harmonic transition-state theory on optB88-vdW//rev-vdW-DF2 run on the reaction AlHF2* → AlF2* + H* on Al/Ru-terminated RuAl(110) (remark: the same calculation in rev-vdW-DF2 missed its lab check on barriers) finished: log10 of the forward rate constant in s⁻¹ (200 °C) = 11.4, log10 of the forward rate constant in s⁻¹ (300 °C) = 11.8, log10 of the forward rate constant in s⁻¹ (400 °C) = 12.1, log10 of the reaction probability per collision from the gas (300 °C) = 0.0
harmonic transition-state theory on optB88-vdW//rev-vdW-DF2 run on CH3N(C)CH2CNC* → CH3N(C)CHCNC* + H* on Co(0001) (remark: the same calculation in rev-vdW-DF2 missed its lab check on barriers) finished: log10 of the forward rate constant in s⁻¹ (200 °C) = 4.0, log10 of the forward rate constant in s⁻¹ (300 °C) = 5.4, log10 of the forward rate constant in s⁻¹ (400 °C) = 6.5, log10 of the backward rate constant in s⁻¹ (300 °C, per site at unit coverages) = 2.6
harmonic transition-state theory on r²SCAN+rVV10//rev-vdW-DF2 run on the reaction SiCl3CH2CHCH2* → CH2CHCH2* + SiCl3* on Ni/Si-terminated NiSi(010) (axes b < a < c) (remark: the same calculation in rev-vdW-DF2 missed its lab check on barriers; DFT didn't follow the whole path) finished: log10 of the forward rate constant in s⁻¹ (200 °C) = 2.3, log10 of the forward rate constant in s⁻¹ (300 °C) = 4.0, log10 of the forward rate constant in s⁻¹ (400 °C) = 5.2, log10 of the backward rate constant in s⁻¹ (300 °C, per site at unit coverages) = 0.5, log10 of the reaction probability per collision from the gas (300 °C) = 0.0
harmonic transition-state theory on rev-vdW-DF2 run on Al(CH3)2Cl* → Al(CH3)Cl* + CH3* on CH2CHCH2-precovered (2.9 nm⁻²) Al/Ir-terminated IrAl(110), periodic surface cell of 1.02 square nanometres (remark: this method missed its lab check on clean surfaces' barriers; no saddle, and the path may rise further; may be too fast, as any rise to the separated fragments isn't counted) finished: log10 of the forward rate constant in s⁻¹ (200 °C) = 8.7, log10 of the forward rate constant in s⁻¹ (300 °C) = 9.3, log10 of the forward rate constant in s⁻¹ (400 °C) = 9.8, log10 of the reaction probability per collision from the gas (300 °C, if the layer doesn't block it) = 0.0